DFT results

## the reaction CH2CH* + O* → CH2C* + OH* on Rh(100)
r2SCAN+rVV10//rev-vdW-DF2 results
remark: the same calculation in rev-vdW-DF2 missed its lab check
energy barrier measured from the isolated adsorbed reactants: 1.04 eV

## the reaction Al(CH3)3* + PtF6* → Al(CH3)3F* + PtF5* on Pt(111)
r2SCAN+rVV10//rev-vdW-DF2 results
remark: the same calculation in rev-vdW-DF2 missed its lab check; a bond is so stretched that an adsorbate may be little more than its pieces; only an estimate, as no saddle converged; the top lies below the separated reactants or products
energy barrier measured from the isolated adsorbed reactants: -0.03 eV

## reaction Ru(Me-amd)2(CO)2* + H* → Ru(Me-amd)(CO)2* + HMe-amd* on Al/Ru-terminated RuAl(110), HMe-amd: N,N'-dimethylacetamidine, Me-amd: N,N'-dimethylacetamidinate
RPBE//rev-vdW-DF2 results
remark: only an estimate, as no saddle converged
energy barrier measured from the isolated adsorbed reactants: 0.87 eV

## reaction Ir(MeCp)(chd)* + O* → Ir(chd)* + cyclo[C(CH3)(O)CHCHCHCH]* on Ir(111) precovered with 5.0 O per nm², 1.61 nm² cell, chd: 1,3-cyclohexadiene
rev-vdW-DF2 results
remark: this method missed its lab check on clean surfaces' barriers; the path may rise further; only an estimate, as no saddle converged
energy barrier measured from the isolated adsorbed reactants: 2.00 eV

## the reaction Ni(tmeda)Cl2* + Al(CH3)3* → Ni(tmeda)Cl* + Al(CH3)3Cl* on Al-terminated Ni2Al3(10-11), tmeda: tetramethylethylenediamine
rev-vdW-DF2 results
remark: this method missed its lab check; only an estimate, as no saddle converged
energy barrier measured from the isolated adsorbed reactants: 0.87 eV

## reaction Mo(Cp)* + H* → Mo* + CpH* on Si-terminated Mo5Si3(110)
RPBE//rev-vdW-DF2 results
energy barrier measured from the isolated adsorbed reactants: 3.73 eV

## the reaction Al(C2H5)3I* + Cu* → Al(C2H5)2I* + Cu(C2H5)* on Al/Cu-terminated η2-CuAl(001) (axes b < c < a)
r2SCAN+rVV10//rev-vdW-DF2 results
remark: the same calculation in rev-vdW-DF2 missed its lab check; the path's real top is probably higher; only an estimate, as no saddle converged
energy barrier measured from the isolated adsorbed reactants: 0.67 eV

## Langmuir–Hinshelwood step SiH4* + Cl* → SiH3* + HCl* on Cl-precovered (9.2 Cl per nm²), Si-terminated TaSi2(10-12), slab area 1.53 × 10⁻¹⁴ cm² per cell
optB88-vdW//rev-vdW-DF2 results
remark: the same calculation in rev-vdW-DF2 missed its lab check on clean surfaces' barriers; the surface itself rearranges; an adsorbed state may be short-lived; the layer rearranges into a higher form than its reference, and a lower one may exist; the layer has a lower arrangement that the search missed; the barrier may be too high, as the path starts above the reactants' lowest state; may include a further rebuilding of the surface; the layer is metastable; only an estimate, as no saddle converged
energy barrier measured from the isolated adsorbed reactants: 4.01 eV

## reaction ZrCp2Cl* + Al(CH3)3Cl* → Zr(CH3)Cp2Cl* + Al(CH3)2Cl* on Al-terminated D023-ZrAl3(110)
rev-vdW-DF2 results
remark: this method missed its lab check; a lower minimum lies just before the saddle; only an estimate, as no saddle converged
energy barrier measured from the isolated adsorbed reactants: 1.14 eV

## reaction hfac* + HI* → Hhfac* + I* on Cu(111), Hhfac: hexafluoroacetylacetone (enol), hfac: hexafluoroacetylacetonate
optB88-vdW//rev-vdW-DF2 results
remark: the same calculation in rev-vdW-DF2 missed its lab check; the path may rise further; only an estimate, as no saddle converged
energy barrier measured from the isolated adsorbed reactants: 0.15 eV

## the reaction Ru(dmbd)(CO)3* + O* → Ru(dmbd)(CO)2* + CO2* on Ru(10-15) precovered with 5.9 O per nm², 1.69 nm² cell, dmbd: 2,3-dimethylbutadiene
rev-vdW-DF2 results
remark: this method missed its lab check on clean surfaces' barriers; the layer rearranges into a higher form than its reference, and a lower one may exist; the search may have missed a lower arrangement of the layer
energy barrier measured from the isolated adsorbed reactants: 1.15 eV

## reaction Ni(tmeda)Cl2* + Si* → Ni(tmeda)Cl* + SiCl* on Ni/Si-terminated NiSi(010) (axes b < a < c), tmeda: tetramethylethylenediamine
optB88-vdW//rev-vdW-DF2 results
remark: the same calculation in rev-vdW-DF2 missed its lab check; a lower minimum lies just before the saddle; only an estimate, as no saddle converged; further bonds break past the saddle
energy barrier measured from the isolated adsorbed reactants: 0.10 eV